compound	space group	case	theory	result
O4 Sr2 Zr1(010) surface	Pbam, #55	15.3 Å slab	hybrid DFT (HSE06)	mean nearest-neighbour distance 2.189 angstrom; geometric slab thickness excluding atomic radii 13.84 angstrom; minimum interatomic distance 2.034 angstrom
monoclinic MoTe₂	-	2D form, layer count 2	r²SCAN+D3(BJ)	mean nearest-neighbour distance 2.733 angstrom; out-of-plane distance between the outermost atoms 11.21 angstrom; mean spacing of neighbouring layers 7.106 angstrom
Cd1 O1(101) surface	I4/mcm, #140	8.0 Å slab	hybrid DFT (HSE06)	mean nearest-neighbour distance 2.113 angstrom; geometric slab thickness excluding atomic radii 6.511 angstrom; minimum interatomic distance 2.006 angstrom
Sc4Rh5In	P4/mmm	(110) surface, 6.8 Å film	DFT (r2SCAN)	mean nearest-neighbour distance 2.702 angstrom; geometric slab thickness excluding atomic radii 5.113 angstrom; minimum interatomic distance 2.634 angstrom
Sr₂LuNbO₆ double perovskite(010) surface	-	5.8 Å slab	hybrid DFT (HSE06)	mean nearest-neighbour distance 2.030 angstrom; geometric slab thickness excluding atomic radii 4.819 angstrom; minimum interatomic distance 1.842 angstrom
Ni4 P2 Y1(001) surface	P4₂/mnm, #136	3.6 Å slab	DFT (r2SCAN)	mean nearest-neighbour distance 2.242 angstrom; geometric slab thickness excluding atomic radii 1.997 angstrom; minimum interatomic distance 2.153 angstrom
Al1 Ni4 Zn1(100) surface	C2/m, #12	7.6 Å slab	DFT (r2SCAN)	mean nearest-neighbour distance 2.398 angstrom; geometric slab thickness excluding atomic radii 6.085 angstrom; minimum interatomic distance 2.345 angstrom
Au3Ag2In2	P-1	(001) surface, 13.2 Å film	DFT (r2SCAN)	mean nearest-neighbour distance 2.834 angstrom; geometric slab thickness excluding atomic radii 11.81 angstrom; minimum interatomic distance 2.771 angstrom
CaCo2P2	I4/mmm	(100) surface, 3.8 Å film	DFT (PBEsol)	mean nearest-neighbour distance 2.255 angstrom; geometric slab thickness excluding atomic radii 2.113 angstrom; minimum interatomic distance 2.130 angstrom
HfCoAl2	Cmcm	(001) surface, 16.5 Å film	DFT (r2SCAN)	mean nearest-neighbour distance 2.454 angstrom; geometric slab thickness excluding atomic radii 15.68 angstrom; minimum interatomic distance 2.376 angstrom
RuPtNi2	I-4m2	(100) surface, 5.4 Å film	DFT (r2SCAN)	mean nearest-neighbour distance 2.519 angstrom; geometric slab thickness excluding atomic radii 3.555 angstrom; minimum interatomic distance 2.501 angstrom
Ag1 Pt1 Y2(110) surface	P4/mmm, #123	9.9 Å slab	DFT (r2SCAN)	mean nearest-neighbour distance 2.898 angstrom; geometric slab thickness excluding atomic radii 7.605 angstrom; minimum interatomic distance 2.831 angstrom